HSE06@PBE run on GaS (R-3m), sheet, 2 layers finished: ionization potential = 6.4 eV [expt.: GaS (P63/mmc): ionisation energy = 6.5 eV]
DFT (PBE) run on InGaAlN3 (P3m1, No. 156), (11-20) surface, 8.2 Å thick layer finished: ionization potential = 5.2 eV
DFT (PBE) run on In2PSb (P3m1, No. 156), (11-20) surface, 6.6 Å thick layer finished: ionization potential = 5.0 eV
DFT (PBE) run on ZrO2, (001)-oriented film, approx. thickness 8 Å, Sn instead of the outermost Zr finished: ionization potential = 6.1 eV
HSE06@PBE run on Sn4Se5S3 (Cm, No. 8), 2D slab, 2 monolayers (remark: doubtful) finished: ionization potential = 6.5 eV
DFT (PBE) run on BiGaO3 (C2/m, No. 12), (001) surface, 13.8 Å thick layer finished: ionization potential = 5.1 eV
optB88-vdW run on SrS, (110)-oriented film, approx. thickness 8 Å, Ca instead of the outermost Sr finished: ionization potential = 4.9 eV
DFT (PBE) run on Na3Cl2Br (P-6m2, No. 187), (11-20) surface, 8.0 Å thick layer finished: ionization potential = 6.6 eV
DFT (PBEsol) run on AgGaSeTe (P3m1), (11-20) surface, 3.8 Å film (remark: doubtful: the cells may differ in a second way, such as a distortion that only some of them made, so their differences needn't come from the stated change) finished: ionization potential = 5.7 eV
r2SCAN meta-GGA run on HgTe (F-43m, No. 216), (110) surface, 11.5 Å thick layer finished: ionization potential = 5.1 eV [expt.: HgTe (F-43m): ionisation energy = 5.5 eV (photoelectric threshold)]
PBEsol+D3 run on BiSb3Se2Te4 (Pm, No. 6), 2D slab, 1 layer thick finished: ionization potential = 5.1 eV
SCAN run on MoSeTe (P3m1), sheet, 2 layers (remark: doubtful) finished: ionization potential = 5.7 eV
DFT (PBE) run on ZnO (P42/mnm), (100) surface, 11.0 Å film finished: ionization potential = 5.6 eV [expt.: ZnO (P63mc): ionisation energy = 8 eV (approximate)]
DFT (PBE) run on rock-salt PbS, (001) surface, 12.0 Å thick layer finished: ionization potential = 4.5 eV [expt.: PbS (Fm-3m): ionisation energy = 5 eV (photoemission threshold)]
DFT (PBE) run on In3Al3P3Sb2As (P31m, No. 157), (10-10) surface, 12.6 Å thick layer finished: ionization potential = 4.6 eV
r2SCAN meta-GGA run on InGaSe2 (Cm, No. 8), 2D slab, 2 monolayers (remark: doubtful) finished: ionization potential = 5.8 eV
r2SCAN meta-GGA run on In3NP2 (P3m1), (11-20) surface, 3.9 Å film finished: ionization potential = 5.6 eV
r2SCAN+D3(BJ) run on wurtzite AlN (P63mc), (10-10) surface, 8.1 Å film finished: ionization potential = 5.8 eV [expt.: AlN (P63mc): ionisation energy = 9.5 eV (air-exposed epitaxial film, unchanged after sputter and anneal, synchrotron ARUPS)]
DFT (PBE) run on Cd3ZnSe2Te2 (P3m1, No. 156), (11-20) surface, 8.9 Å thick layer finished: ionization potential = 5.5 eV
HSE06@PBE run on CdBiS2Br (C2/m, No. 12), (100) surface, 19.9 Å thick layer finished: ionization potential = 5.6 eV
r2SCAN+rVV10 run on beta-ThCl4, (110) surface, 11.9 Å thick layer finished: ionization potential = 8.5 eV
DFT (PBEsol) run on GeP (C2/m, No. 12), 2D slab, 3 monolayers finished: ionization potential = 4.8 eV
DFT (PBE) run on double perovskite LiSr2ReO6 (I4/m, No. 87), (100) surface, 11.0 Å thick layer finished: ionization potential = 5.3 eV
DFT-LDA run on TlNaF2 (R-3m, No. 166), (11-20) surface, 7.0 Å thick layer finished: ionization potential = 5.1 eV